We ran DFT-PBE on potassium sodium chloride (K3NaCl4) (Pm-3m) and found that its energy of mixing from NaCl and KCl in the Fm-3m structure is 30.82 meV/atom.